Simulation summary

MgSnO3 in Cmcm by HSE06 hybrid DFT => V/N 10.8 Å³ per atom
Nb6Mo2WPt3 in Immm by HSE06 hybrid DFT => V/N 16.6 Å³ per atom
Sr2Ir2AlSi in P4mm, -1.5% biaxial strain in the (001) plane by DFT (PBEsol) => V/N 22.6 Å³ per atom
ZrTi2N in C2/m by DFT (PBEsol) => V/N 14.7 Å³ per atom
La3In2 in Immm by r2SCAN meta-GGA => V/N 32.3 Å³ per atom
BaSrPdAg in Amm2, +1% equibiaxial strain in (001) by DFT (PBEsol) => V/N 30.1 Å³ per atom
Cs2SrF4 in I4/mmm by r2SCAN meta-GGA => V/N 23.9 Å³ per atom
Al4BP4Sb in R3m, at 3 GPa by optPBE-vdW => V/N 20.1 Å³ per atom